Simulation summary

LAK ΔSCF on r²SCAN geometries gives an In atom (neighbours O at 2.10, 2.10, 2.11, 2.18 and 2.19 Å; nearest metal Zn at 2.96 Å) in low-density amorphous InGaZnO4 (5.24 g/cm³) (quenched structure 8, no defects) (remark: not checked against measurements; a learned potential made the glass) a ΔBE(In 3d) relative to the In mean in the defect-free film of -0.35 eV. r²SCAN ΔSCF gives an In atom (with a share of the trapped electrons; neighbours O at 2.18, 2.18, 2.25, 2.38 and 2.52 Å; nearest metal Zn at 3.23 Å; 5.09 Å from the defect) at interstitial H (charge -1; as a hydroxyl; nearest metals Ga at 2.5 Å, In at 2.8 Å, Zn at 2.8 Å, Zn at 3.2 Å and Ga at 3.3 Å) in In-Ga-Zn oxide (amorphous, 3:1:2 metal atomic ratio) (remark: not checked against measurements; a learned potential made the glass; it may ionize in a larger cell; metals trap two of the electrons, and in HSE06 such forms are almost never as stable as charge +1; without the cell's charged background, about 0.2 eV higher per unit of positive charge) a ΔBE(In 3d) relative to the In mean in the defect-free film of -0.60 eV. r²SCAN ΔSCF gives an In atom (neighbours O at 2.12, 2.14, 2.15, 2.19 and 2.35 Å; H at 1.75 Å; nearest metal Ga at 2.97 Å; 1.75 Å from the defect) at interstitial H (charge -1; as H on metal; nearest metals In at 1.8 Å, In at 1.9 Å, Ga at 2.8 Å, In at 3.4 Å and Ga at 3.5 Å) in In-Ga-Zn oxide (amorphous, 2:1:1 metal atomic ratio) (remark: not checked against measurements; a learned potential made the glass; usually not the lowest form at this charge; without the cell's charged background, about 0.2 eV higher per unit of positive charge) a ΔBE(In 3d) relative to the In mean in the defect-free film of -0.24 eV. HSE06 ΔSCF on r²SCAN geometries predicts that an In atom (neighbours O at 2.04, 2.06, 2.09 and 2.10 Å; nearest metal In at 3.29 Å; 2.84 Å from the defect) at interstitial H (charge +1; as a hydroxyl; nearest metals In at 2.7 Å, In at 2.8 Å, In at 3.1 Å, In at 3.2 Å and In at 3.2 Å) in glassy In2O3 (remark: not checked against measurements; a learned potential made the glass; includes a lasting rearrangement of the glass; without the cell's charged background, about 0.2 eV higher per unit of positive charge) has a ΔBE(In 3d) relative to the In mean in the defect-free film of 0.93 eV.